DFT results

- C10H8O4 (space group C2/c): r²SCAN+rVV10 CBM effective mass 1.80 mₑ
- ScVP (space group Pnma): r2SCAN V/N 15.2 A^3/atom
- LaNiAuAl5 (space group Imm2): r2SCAN C44 51.5 GPa, C55 63.9 GPa, C66 77.2 GPa
- TlPbSnBr5 (space group C2/c): r²SCAN+rVV10 main component Vzz of the EFG tensor at Tl 9.27 ×10²¹ V/m², EFG asymmetry parameter η at the Tl site 0.23, main component Vzz of the EFG tensor at Pb 12.6 ×10²¹ V/m², EFG asymmetry parameter η at the Pb site 0.60, main component Vzz of the EFG tensor at Sn -7.42 ×10²¹ V/m², EFG asymmetry parameter η at the Sn site 0.44
- NiAuZn2 (space group I4/mmm): r2SCAN computed band gap 0.00 eV
- AgCuCdCl4 (space group Imma): r2SCAN effective electron mass in the b direction 0.31 mₑ, electron effective mass along a 0.35 mₑ, electron effective mass along c 0.36 mₑ
- Sc2CrF8 (space group C2/m): r²SCAN+U magnitude of e²qQ/h at the Cr site 22.5 MHz, highest Cr NQR frequency 11.4 MHz
- Ti3TaCo4 (space group R-3m): r2SCAN magnetic polarization J 0.49 T, spin polarization ratio at the Fermi level 74 %